Calculated properties

scalar-relativistic r2SCAN gives the isolated neutral As–Ru diatomic system (different orbitals for different spins, lowest state found) a number of excess majority-spin electrons at a distance of 0.35 Å of 1, a number of excess majority-spin electrons at a distance of 0.4 Å of 1, a number of excess majority-spin electrons at a distance of 0.45 Å of 1, a number of excess majority-spin electrons at a distance of 0.5 Å of 3, a number of excess majority-spin electrons at a distance of 0.6 Å of 1 and a number of excess majority-spin electrons at a distance of 0.7 Å of 1. LAK + Landauer transport predicts that F in bcc Mo (at the Σ7 (321)[-111] STGB) (solute in interstitial positions, 5.38 per nm² of boundary area) (remark: the same calculation in r2SCAN missed its lab check on pure metals' clean boundaries; may not be converged) has a Δγ_GB (specific resistance change from the clean GB) of 0.375 fΩ m², an area-normalized resistance of 1.18 fΩ m², an average reflection probability R of 57.4 % and a Landauer conductance per unit area of 0.4880 ×10¹⁵ S/m². rev-vdW-DF2 predicts that the band of the C-H stretch of CH3 bonded to O (one mode per cell) at the reacting site after the step O-H* + Hf(MeCp)2Me(OMe) → O-Hf(MeCp)2(OMe)* + CH4 on α-Al2O3(0001) (hydroxylated, bridging OH: 15.3 nm⁻²) (1.4 nm² per periodic cell) (remark: not checked against measurements; the product may have lower forms) has an infrared intensity I_⊥ (per cell, field perpendicular to the surface plane) of 12 km/mol. harmonic transition-state theory on r2SCAN+rVV10//rev-vdW-DF2 gives the reaction Ru(cyclo[CCHCHCHCHCH])* → Ru* + cyclo[CCHCHCHCHCH]* on Ru(10-15) (remark: the same calculation in rev-vdW-DF2 missed its lab check on barriers; no saddle, and the path may rise further) a log10(k_f/s⁻¹) at 200 °C of 8.8, a log10(k_f/s⁻¹) at 300 °C of 9.4, a log10(k_f/s⁻¹) at 400 °C of 9.9 and a base-10 logarithm of the per-site reverse rate constant in s⁻¹ at 300 °C and unit coverages of 8.4. B3LYP-D4/C-PCM predicts that the fourth transition state in the aqueous cleavage of the Ge-O bond of GeCl3-OGeH3 (a cluster model of GeO2) by H2O2 (keeping its O-O bond) (3 further explicit waters, etchant at 1 mol/L, associative path; at this point: Ge-O forms) has a distance between the central Ge and the leaving O of 1.953 Å, an imaginary frequency magnitude of 47 1/cm, a forming Ge–O bond distance of 3.010 Å and a bond angle between the attacking and departing groups of 78 deg. r2SCAN+rVV10 gives the etch step (*O)3SiF + HF(g) + NH3(g) → (*O)2SiF2 + *OH + NH3(g) (HF breaking the Si-O back bond, with NH3 as the proton's relay) on a-SiO2 with 4.1 OH/nm² (starting geometry around one Si atom: Si-F bond of 1.59 Å, Si-O bonds of 1.60, 1.63 and 1.63 Å, in a cell of 1.45 nm²) (remark: one patch of a glass that a learned potential made; one site of one small amorphous model; the reference surface relaxed to a lower form; the surface is metastable, as it has a lower form) a bond length of the newly formed Si–F bond in the product state of 1.58 Å and a bond length of the newly formed O–H bond in the product state of 0.96 Å. transition-state theory on rev-vdW-DF2//r2SCAN+rVV10 gives the reaction Ru(EtCp)2 → C14H17Ru* + H* (by C-H scission; Ru(EtCp)2 = bis(ethylcyclopentadienyl)ruthenium) at a full inhibitor layer of ethanol (bound by EtOH → C2H5O* + ½ H2; 4.7 per nm²) on clean Cu(111) (in-plane cell area 1.48 nm², pressure of the gas 10 Pa) (remark: not checked against measurements; an unconfirmed saddle; assumes that the H is carried off; the inhibitors move aside, over an unknown barrier; with estimated vibrations) a log10 of the net rate per site in s⁻¹ at 150 °C, for this reaction in the absence of competing ones of -14.1, a log10 of the net rate per site in s⁻¹ at 250 °C, for this reaction in the absence of competing ones of -11.5 and a log10 of the net rate per site in s⁻¹ at 350 °C, for this reaction in the absence of competing ones of -9.7. DFT-r2SCAN predicts that a Zn atom (with a share of the trapped electrons; neighbours O at 1.91 Å; nearest metal Zn at 2.35 Å; 4.54 Å from the defect) at an O vacancy holding one H (charge -1; as H on metal; the missing O was bonded to 1 In, 2 Ga and 1 Zn; nearest metals Ga at 1.9 Å, Ga at 2.2 Å, In at 2.3 Å, Ga at 2.9 Å and Zn at 3.0 Å) in amorphous InGaZnO4 of low density (4.75 g/cm³) (remark: not checked against measurements; a learned potential made the glass; metals trap two of the electrons, and in HSE06 such forms are almost never as stable as charge +1; without the cell's charged background, about 0.2 eV higher per unit of positive charge; with the core hole its sign may differ) has an initial-state Zn 1s core-level binding energy shift relative to the Zn average in the defect-free film of 0.92 eV and an initial-state contribution to the Zn 1s binding energy shift, referenced to the same atom with no defect present of 0.07 eV. PBE0-D3(BJ)/SMD//B3LYP-D4 with no outer waters gives the aqueous 1:1 reaction between [TiO(OH)4]²⁻ and neutral C3H4O4 yielding [TiO(C3H2O4)(OH)2]²⁻ with loss of 2 H2O (ligand, in any protonation state: malonate) (remark: not checked against measurements, and ωB97M-V/SMD's mean absolute error on binding constants is 8.1 log units) a log10(K_eq) at T = 25 °C of 21.7. optB88-vdW//rev-vdW-DF2 predicts that *CH3CHCH2 → *CH3CCH2 + *H on RuAl(100) (Al-terminated) (remark: the same calculation in rev-vdW-DF2 missed its lab check) has an energy barrier for the surface reaction from the adsorbed initial state of 1.11 eV and an apparent activation energy relative to the gas-phase reactant of 0.16 eV. RPBE//rev-vdW-DF2 gives cleavage of hydrogen from surface-bound SiH3Br, with SiH2Br and H both staying adsorbed, on C54-TiSi2(111) terminated by silicon (remark: the saddle is mainly another motion than the bond's breaking) an apparent activation energy relative to the gas-phase reactant of 0.48 eV. DFT-r2SCAN predicts that the (130) twin grain boundary in monoclinic HfO2 (remark: not checked against measurements) has a Griffith work of fracture of the perfect crystal on the boundary planes of 4.90 J m-2.